Computed values

When Nb1 Ru4 V1 Zn2 (#123) (-1% [110] uniaxial strain) is calculated with GGA-PBEsol, the density of states within about 0.2 eV of the Fermi level is 0.633 states/eV per atom, the energy relative to the unstrained cell is 1.408 meV/atom and the uniaxial stress, positive in tension is -3.076 GPa.
We ran r2SCAN meta-GGA on Au1 Mn1 O2 (#166) (keeping the AuCoO2 lattice) and found that its density of states within about 0.2 eV of the Fermi level is 0.518 states/eV per atom, its mean Fermi velocity is 2.272 10⁵ m/s, its spin polarisation near the Fermi level is 98.22 % and its largest spin moment on one atom is 3.752 μB.
When Co3 Ge1 Ru1 Si3 (#146) (under biaxial strain of -3% in the (0001) plane) is calculated with DFT-LDA, the density of states within about 0.2 eV of the Fermi level is 0.705 states/eV per atom and the largest spin moment on one atom is 0.004 μB.
We ran BEEF-vdW on Co3 Ni1 Pd2 Pt2 (#119) (remark: doubtful: the cells may differ in a second way, such as a distortion that only some of them made, so their differences needn't come from the stated change) and found that its density of states within about 0.2 eV of the Fermi level is 1.212 states/eV per atom.
We ran r2SCAN meta-GGA on Ag1 Al3 Cu1 Hg1 Y3 (#174) and found that its density of states within about 0.2 eV of the Fermi level is 0.425 states/eV per atom.
We ran OFR2 on Te4 Ti3 (#166) and found that its density of states within about 0.2 eV of the Fermi level is 0.881 states/eV per atom.
When Ga3SbN2As2 (Pm) (on the lattice of Ga3AlN2As2) is calculated with r2SCAN meta-GGA, the density of states within about 0.2 eV of the Fermi level is 0.226 states/eV per atom.
When CsSn4Bi3 (P4/mmm) is calculated with r2SCAN meta-GGA (remark: doubtful), the density of states within about 0.2 eV of the Fermi level is 0.449 states/eV per atom.
We ran vdW-DF-cx on Mn4C2PSe (P-6m2) and found that its density of states within about 0.2 eV of the Fermi level is 0.629 states/eV per atom, its spin polarisation near the Fermi level is -13.33 % and its largest spin moment on one atom is 2.346 μB.
When Ga2 Ge1 Te4 (#119) is calculated with r2SCAN meta-GGA, the density of states within about 0.2 eV of the Fermi level is 0.560 states/eV per atom.
We ran HSE06 hybrid DFT on Sn3 Ta2 Ti3 Zr1 (#38) and found that its density of states within about 0.2 eV of the Fermi level is 0.303 states/eV per atom.
We ran GGA-PBEsol on Ag1 Al5 Co2 Cu2 (#12) and found that its density of states within about 0.2 eV of the Fermi level is 0.453 states/eV per atom.
When Ge2 Hf2 V1 (#127) is calculated with optB88-vdW, the density of states within about 0.2 eV of the Fermi level is 0.554 states/eV per atom.
We ran vdW-DF-C09 on Ga1 Mo1 (#141) and found that its density of states within about 0.2 eV of the Fermi level is 0.633 states/eV per atom.
When Cu3 Ni2 (#71) is calculated with GGA-PBEsol, the density of states within about 0.2 eV of the Fermi level is 1.018 states/eV per atom and the largest spin moment on one atom is 0.066 μB.
We ran GGA-PBEsol on Se1 Tl2 (#164) and found that its density of states within about 0.2 eV of the Fermi level is 0.076 states/eV per atom, its shear modulus (Hill average) is 10.10 GPa, its Young's modulus (Hill average) is 26.23 GPa, its elastic constant C11 is 41.68 GPa, its elastic constant C12 is 11.16 GPa and its elastic constant C13 is 19.22 GPa.
When Ag2 Co1 Mo1 (#63) is calculated with GGA-PBEsol, the density of states within about 0.2 eV of the Fermi level is 1.124 states/eV per atom.
We ran MS-B86bl on C1 Si1 (#115) and found that its density of states within about 0.2 eV of the Fermi level is 0.229 states/eV per atom.
We ran GGA-PBEsol on Al3 Ni4 (#139) (keeping the Ti3Ni4 lattice) and found that its density of states within about 0.2 eV of the Fermi level is 0.650 states/eV per atom.
When Hf1 O6 Sr1 Ti2 (#187) (keeping the SrAl2HfO6 lattice) is calculated with rMS-RPBEl, the density of states within about 0.2 eV of the Fermi level is 0.725 states/eV per atom, the spin polarisation near the Fermi level is 87.71 % and the largest spin moment on one atom is 0.862 μB.
When Al3 Co2 Ru1 (#123) is calculated with GGA-PBEsol, the density of states within about 0.2 eV of the Fermi level is 0.431 states/eV per atom.
We ran GGA-PBEsol on Sb4 W5 (#87) and found that its density of states within about 0.2 eV of the Fermi level is 0.578 states/eV per atom.
We ran r2SCAN+SOC on Zr2CoNi3Ge3 (Amm2) (+2% biaxial strain in the (001) plane, other dimensions held) and found that its density of states within about 0.2 eV of the Fermi level is 0.671 states/eV per atom, its energy relative to the unstrained cell is 14.05 meV/atom and its mean in-plane stress, positive in tension is 7.587 GPa.
We ran GGA-PBEsol on Ag1 Cd1 Hg1 S4 Si1 (#82) and found that its density of states within about 0.2 eV of the Fermi level is 0.521 states/eV per atom.
When Pt1 S4 V1 (#10) is calculated with rev-vdW-DF2, the density of states within about 0.2 eV of the Fermi level is 0.423 states/eV per atom, the spin polarisation near the Fermi level is 78.29 % and the largest spin moment on one atom is 1.100 μB.
When Co2 Fe2 Ni3 (#8) is calculated with r2SCAN meta-GGA, the density of states within about 0.2 eV of the Fermi level is 0.850 states/eV per atom, the spin polarisation near the Fermi level is -67.20 % and the largest spin moment on one atom is 2.997 μB.
When Co2 Ni1 Si5 Zr1 (#156) is calculated with r2SCAN meta-GGA, the density of states within about 0.2 eV of the Fermi level is 0.374 states/eV per atom.
When As1 B2 Ga2 N3 (#156) (at 4 GPa) is calculated with DFT-LDA, the density of states within about 0.2 eV of the Fermi level is 0.203 states/eV per atom.
We ran rVV10 on B27-TiB (under biaxial strain of +2.4% in the (010) plane) and found that its density of states within about 0.2 eV of the Fermi level is 0.547 states/eV per atom, its energy relative to the unstrained cell is 18.12 meV/atom and its mean in-plane stress, positive in tension is 10.76 GPa.
We ran WC on Co2 Hf2 In1 Ir2 Sn1 (#115) (keeping the Hf2Ir2Co2ZnIn lattice) and found that its density of states within about 0.2 eV of the Fermi level is 0.424 states/eV per atom, its spin polarisation near the Fermi level is 25.70 % and its largest spin moment on one atom is 1.214 μB.
We ran LAK on Ge2 Nb2 Si4 W1 (#12) (+3% [001] uniaxial strain, lateral dimensions fixed) and found that its density of states within about 0.2 eV of the Fermi level is 0.260 states/eV per atom.
When Nb5 V3 (#123) (keeping the V3Mo5 lattice) is calculated with PBEsol+SOC, the density of states within about 0.2 eV of the Fermi level is 1.480 states/eV per atom.